First-principles data

## Al(111)/w-Al0.67Sc0.33N(0001)/Al(111) capacitor in short circuit, film: 6 cation layers, single domain, alloy ordering: zigzag minority-cation chains, electrodes: FCC Al strained to film, interfaces: abrupt
PBEsol on r2SCAN+rVV10 geometries results
remark: the same calculation in r2SCAN+rVV10 missed its lab check; the film is so thin that its interfaces distort its middle; an electrode reconstructed; includes any change in the interface's bonding
switching-induced shift of the electron injection barrier (P away from minus toward the electrode): -0.17 eV

## alpha-Al2O3, point defect Cu_Al, lowest-energy configuration for each charge state
HSE06 results
remark: the supercell may bias an open shell's anisotropy; not checked against measurements
thermodynamic transition level ε(0/-1) relative to the valence band maximum at a hydrostatic volumetric strain of -1.5%: 2.664 eV
thermodynamic transition level ε(0/-1) relative to the valence band maximum at a hydrostatic volumetric strain of +1.5%: 2.521 eV
defect level E(0/-1) − E_v, (001) biaxial strain of -2%: 2.698 eV
defect level E(0/-1) − E_v, (001) biaxial strain of +2%: 2.272 eV
ε(0/-1) − E_VBM for the lowest-energy orientation under [100] uniaxial stress at -1% strain: 2.585 eV
ε(0/-1) − E_VBM for the lowest-energy orientation under [100] uniaxial stress at +1% strain: 2.509 eV

## substrate-free Hf0.5Zr0.5O2 film 5 cation layers thick, cut parallel to the (101) plane of the tetragonal P42/nmc crystal, indices based on a 3.6 × 3.6 × 5.2 Å unit cell, layered Hf/Zr ordering, 6 adsorbed H2O per face, 45 Å² surface cell
r2SCAN+rVV10 results
remark: not checked against measurements; some molecules are loosely bound and turn easily; sensitive to the arrangement of H; the k-mesh can miss a band edge
E_vac − E_VBM at the surface with the higher E_vac: 5.83 eV
depth of the valence band maximum below the lower of the two surface vacuum levels: 5.76 eV
electron affinity of the surface with the higher vacuum level: 0.93 eV
χ (surface with lower E_vac): 0.87 eV
computed band gap (counting any surface states): 4.89 eV

## the reaction BH3* + F* → BH2* + HF* on Mo(110)
RPBE//rev-vdW-DF2 results
remark: not checked against measurements
ΔE_rxn (species adsorbed separately): 1.27 eV

## a free-standing (110) film of 4 cation layers cut from rutile (P42/mnm) TiO2, 2×1 cell, with 5 H2O taken up on each face per 38 Å² cell
r2SCAN+rVV10 results
remark: not checked against measurements; some molecules are loosely bound and turn easily; sensitive to the arrangement of H; the k-mesh can miss a band edge
ionization energy averaged over both surfaces: 6.78 eV
EA (average of both surfaces): 4.39 eV
computed band gap (counting any surface states): 2.40 eV

## gas-phase reaction AlEtCl2 → AlHCl2 + C2H4
r2SCAN-D4//PBE0-D3(BJ) results
remark: not checked against measurements
ΔH(298 K) of reaction: 136.7 kJ mol⁻¹

## reaction cyclo[C(CH3)CH2CH2CHCH]* → MeCpH* + H* on Rh(111), MeCpH: 1-methylcyclopentadiene
harmonic transition-state theory on optB88-vdW//rev-vdW-DF2 results
remark: the same calculation in rev-vdW-DF2 missed its lab check on barriers; the saddle is mainly another motion than the bond's breaking
log10 k_fwd (s⁻¹) at 200 °C: 8.9
log10 k_fwd (s⁻¹) at 300 °C: 9.5
log10 k_fwd (s⁻¹) at 400 °C: 10.0
300 °C reverse rate constant per site at unit coverages, log10(k/s⁻¹): 5.6

## amorphous 1:3:2 indium-gallium-zinc oxide, Zn atom (bonded to 5 O and 1 H; to 5 O without the defect; 1.98 Å from the defect) at interstitial H (charge -1; as H on metal; nearest metals In at 1.8 Å, Zn at 2.0 Å, In at 2.8 Å, Ga at 2.9 Å and Zn at 3.2 Å)
HSE06 on r2SCAN geometries results
remark: such values missed their lab check; a learned potential made the glass; usually not the lowest form at this charge
nuclear quadrupole coupling constant C_Q of ⁶⁷Zn: -15.4 MHz